Calculations on demicheleite-(I) (BiSI) (-4.5% uniaxial strain along [100]) with rev-vdW-DF2 yield a hole conductivity effective mass (directional harmonic mean) of 1.366 mₑ, an energy relative to the unstrained structure of 6.806 meV/atom and a σ (uniaxial, tension positive) of -1.515 GPa.

Calculations on Ag3Ga (Pm-3m) with PBEsol (remark: without LO-TO splitting) yield a highest-frequency Γ mode without LO–TO splitting of 171 1/cm.

With rVV10, we obtain for NbMoS4 (Pmma) (at 2 GPa) a unit-cell parameter a of 11.94 angstrom, a lattice parameter b of 3.282 angstrom, a cell length c of 5.691 angstrom, a mass density of 4.722 g/cm^3 and an average nearest-neighbor distance of 2.447 angstrom.

With HSE06@PBE, we obtain for Ga2BAl3N6 (P31m) (-1% biaxial strain in the (0001) plane) a calculated smallest direct gap of 4.905 eV.